Simulation summary

According to PBEsol, monoclinic Nb1 O5 Ta1 (space group P2/m) has an avg. distance from Nb to its 5 NNs of 1.921 angstrom.
According to PBE, tetragonal ordered InSb0.5P0.5 (space group P-4m2) has an alloy formation enthalpy from the F-43m parent compounds InSb and InP of 51.02 meV per atom.
At the PET-OMAD-S (machine-learned potential) level, monoclinic Pd3 Sb2 Se2 (space group C2/m) shows a polycrystalline shear modulus in the Voigt-Reuss-Hill approximation of 15.76 GPa, a VRH-averaged elastic modulus E of 43.74 GPa, a maximum zone-centre vibrational frequency of the computational cell of 232.0 cm^-1, a νH of 0.388, an isotropic aggregate VP of 3.185 km s⁻¹ and a S-wave velocity of the polycrystalline material of 1.362 km s⁻¹.
At the r2SCAN+D3(BJ) level, the (001) surface of CdO (space group Fm-3m) (9.4 Å film) shows an electron affinity of 4.76 eV.
At the PBEsol level, a neutral As antisite on the Al site in monoclinic Al2 As3 Ga1 (space group C2/m) (30-atom simulation cell) shows an electronic DOS in a window of about ±0.4 eV centered on the Fermi energy of 0.423 states/eV per atom.
According to PBE, the orthorhombic Si2 Ta1 Ti1 (100) surface (space group Immm) (7.1 Å thin film) has an average nearest-neighbor distance ⟨dNN⟩ of 2.573 angstrom, a film thickness t from the outermost nuclear positions of 5.446 angstrom and a shortest interatomic distance of 2.536 angstrom.
According to PBEsol, monoclinic Al1 Ga1 In2 N6 Sc2 (space group Cm) has an electron effective mass of 0.18 m_0.
According to r²SCAN, a two-dimensional (2D) nanosheet of hexagonal I1 Mo1 P1 (space group P6_3mc) (number of layers: 3) has an electronic DOS in a window of about ±0.2 eV centered on the Fermi energy of 0.394 states/eV per atom.